r²SCAN+rVV10 predicts that LiCrP2Se6 (space group C2) has an intralayer electron effective mass of 3.7 mₑ, a density of states effective mass for electrons of 2.7 mₑ, an effective conduction band density of states (300 K) of 1.1e+20 cm^-3, an energy separation to the next conduction band of the same spin of 0.22 eV, an E_CBM(opposite spin) − E_CBM of 0.27 eV and a hole effective mass m_p* of 1.4 mₑ.
r²SCAN+rVV10 gives C14H12Ag2N2O4 (space group C2/c) an intralayer electron effective mass of 2.9 mₑ, a density of states effective mass for electrons of 5.5 mₑ, an effective conduction band density of states (300 K) of 3.2e+20 cm^-3, a CB1–CB2 separation of 0.02 eV, a hole effective mass m_p* of 4.1 mₑ and a hole effective mass parallel to the layers of 2.8 mₑ.
r²SCAN+U+rVV10 gives Br3 F1 Mn2 (space group C2/m, no. 12) an intralayer electron effective mass of 1.5 mₑ, a density of states effective mass for electrons of 5.5 mₑ, an effective conduction band density of states (300 K) of 3.2e+20 cm^-3, an energy separation to the next conduction band of the same spin of 0.26 eV, a hole effective mass m_p* of 1.4 mₑ and a hole effective mass parallel to the layers of 0.95 mₑ.
r²SCAN+U+rVV10 gives C4H8CoO7 (space group P-1, no. 2) an intralayer electron effective mass of 3.5 mₑ, a density of states effective mass for electrons of 4.3 mₑ, an effective conduction band density of states (300 K) of 2.2e+20 cm^-3, an energy separation to the next conduction band of the same spin of 0.32 eV, an E_CBM(opposite spin) − E_CBM of 0.09 eV and a hole effective mass m_p* of 32 mₑ.
r2SCAN gives Ge1 O3 Zn1 (space group Pmma, no. 51) an intralayer electron effective mass of 0.31 mₑ, a density of states effective mass for electrons of 0.32 mₑ, an effective conduction band density of states (300 K) of 4.5e+18 cm^-3, a CB1–CB2 separation of 1.89 eV, a hole effective mass m_p* of 1.6 mₑ and a hole effective mass parallel to the layers of 1.1 mₑ.
r²SCAN+rVV10 gives PrO(NO3) (space group Aem2) an intralayer electron effective mass of 2.8 mₑ, a density of states effective mass for electrons of 3.3 mₑ, an effective conduction band density of states (300 K) of 1.5e+20 cm^-3, a CB1–CB2 separation of 0.02 eV, a hole effective mass m_p* of 3.8 mₑ and a hole effective mass parallel to the layers of 2.6 mₑ.
r²SCAN+rVV10 predicts that Br3 H1 Y1 (space group P2/c, no. 13) has an intralayer electron effective mass of 1.9 mₑ, a density of states effective mass for electrons of 4.0 mₑ, an effective conduction band density of states (300 K) of 2e+20 cm^-3, a CB1–CB2 separation of 0.18 eV, a hole effective mass m_p* of 2.3 mₑ and a hole effective mass parallel to the layers of 6.4 mₑ.
r²SCAN+U+rVV10 gives Ni1 O3 Se1 (space group C2/m, no. 12) an intralayer electron effective mass of 1.7 mₑ, a density of states effective mass for electrons of 3.0 mₑ, an effective conduction band density of states (300 K) of 1.3e+20 cm^-3, an energy separation to the next conduction band of the same spin of 0.21 eV, a hole effective mass m_p* of 6.7 mₑ and a hole effective mass parallel to the layers of 4.9 mₑ.
r²SCAN+rVV10 gives manganese gallium selenide (MnGaSe3) (space group C2/m, no. 12) an intralayer electron effective mass of 4.0 mₑ, a density of states effective mass for electrons of 7.3 mₑ, an effective conduction band density of states (300 K) of 5e+20 cm^-3, an energy separation to the next conduction band of the same spin of 0.00 eV, a hole effective mass m_p* of 0.84 mₑ and a hole effective mass parallel to the layers of 1.2 mₑ.
r²SCAN+rVV10 predicts that barium tin oxide (BaSn2O3) (space group C2/m, no. 12) has an intralayer electron effective mass of 0.57 mₑ, a density of states effective mass for electrons of 1.4 mₑ, an effective conduction band density of states (300 K) of 4.2e+19 cm^-3, a CB1–CB2 separation of 1.36 eV, a hole effective mass m_p* of 0.86 mₑ and a hole effective mass parallel to the layers of 0.62 mₑ.
r²SCAN+rVV10 predicts that Hg3ZrS2Cl6 (space group P21/c) has an intralayer electron effective mass of 1.2 mₑ, a density of states effective mass for electrons of 2.1 mₑ, an effective conduction band density of states (300 K) of 7.8e+19 cm^-3, a CB1–CB2 separation of 0.00 eV, a hole effective mass m_p* of 3.4 mₑ and a hole effective mass parallel to the layers of 5.9 mₑ.
r²SCAN+rVV10 gives Ba1 H4 S3 (space group Pmc21, no. 26) an intralayer electron effective mass of 0.67 mₑ, a density of states effective mass for electrons of 0.91 mₑ, an effective conduction band density of states (300 K) of 2.2e+19 cm^-3, a CB1–CB2 separation of 0.22 eV, a hole effective mass m_p* of 5.0 mₑ and a hole effective mass parallel to the layers of 4.5 mₑ.